DFT results

We ran r2SCAN meta-GGA on the ZnNi4Ti3 (01-18) surface (space group R-3m) and found that its work function is 4.17 eV. When the Ir2Rh7 (01-13) surface (space group P-3m1) is calculated with r2SCAN+rVV10, the work function is 5.34 eV. When the Rh3Ni8 (113) surface (space group C2/m) is calculated with r2SCAN meta-GGA, the work function is 4.90 eV. When the GaAu2Na (100) surface (space group Pnma) is calculated with r2SCAN meta-GGA, the work function is 3.01 eV. When the TlAs (201) surface (space group C2/m) is calculated with r2SCAN meta-GGA, the work function is 3.76 eV. We ran r2SCAN meta-GGA on the (110) surface of Fe3Al2Si4 (space group Cmcm) (no spin) and found that its work function is 4.68 eV. When the Al6Fe5 (001) surface (space group I4/mmm) is calculated with r2SCAN meta-GGA, the work function is 3.44 eV. We ran DFT (PBEsol) on the (0001) surface of LaMg2Bi2 (space group P-3m1) and found that its work function is 3.17 eV. When the (310) surface of Nd2Rh3Al9 (space group Cmcm) is calculated with DFT (PBEsol), the work function is 3.50 eV. When the (11-20) surface of NbMo4 (space group R-3m) is calculated with r2SCAN meta-GGA, the work function is 4.47 eV. When the (001) surface of LaMg8Al4 (space group I4/mmm) is calculated with r2SCAN meta-GGA, the work function is 4.11 eV. We ran r2SCAN meta-GGA on the (310) surface of Th2Ge (space group I4/mcm) and found that its work function is 3.34 eV. We ran r2SCAN meta-GGA on the Al2Zr3N (211) surface (space group P4132) and found that its work function is 3.37 eV. When the Rh5TaTi6 (123) surface (space group Immm) is calculated with r2SCAN meta-GGA, the work function is 4.36 eV. When the (10-12) surface of HfBe2 (space group P6/mmm) is calculated with DFT (PBEsol), the work function is 4.01 eV. When the FeSc6Sb2 (10-10) surface (space group P-62m) is calculated with r2SCAN meta-GGA, the work function is 3.28 eV. We ran r2SCAN meta-GGA on the Zn5La (30-31) surface (space group P6/mmm) and found that its work function is 3.61 eV. When the Fe4GdB (11-22) surface (space group P6/mmm) is calculated with r2SCAN meta-GGA, the work function is 3.67 eV. We ran r2SCAN meta-GGA on the FeSc3 (041) surface (space group Cmcm) and found that its work function is 3.01 eV. We ran r2SCAN meta-GGA on the Al2Hf3 (103) surface (space group P42/mnm) and found that its work function is 3.83 eV. When the (001) surface of Ag4Zn3Al2 (space group P-1) is calculated with r2SCAN meta-GGA, the work function is 4.51 eV. When the Sn4Pd2Sr (311) surface (space group Cmcm) is calculated with r2SCAN+rVV10, the work function is 3.91 eV. We ran r2SCAN meta-GGA on the (103) surface of Nb5GaC2 (space group Immm) and found that its work function is 4.60 eV. We ran r2SCAN+rVV10 on the W3Ta5 (104) surface (space group P4/mmm) and found that its work function is 4.98 eV. We ran r2SCAN meta-GGA on the D022-Ga3Ti (112) surface and found that its work function is 4.14 eV. We ran r2SCAN meta-GGA on the Ni5Mn3 (221) surface (space group Cmmm) and found that its work function is 4.70 eV. When the Be4Ru (130) surface (space group Cmcm) is calculated with r2SCAN meta-GGA, the work function is 4.74 eV. We ran r2SCAN meta-GGA on the V2SnO6 (11-22) surface (space group P-31m) and found that its work function is 5.44 eV. When the pyrite-type rhodium diselenide (201) surface is calculated with r2SCAN meta-GGA, the work function is 4.98 eV. We ran r2SCAN meta-GGA on the PdHf2 (211) surface (space group I4/mcm) and found that its work function is 4.12 eV. When the Bi2PbO6 (110) surface (space group P42/mnm) is calculated with r2SCAN meta-GGA, the work function is 5.94 eV. We ran r2SCAN meta-GGA on the LaGeH (001) surface (space group Cmcm) and found that its work function is 3.08 eV.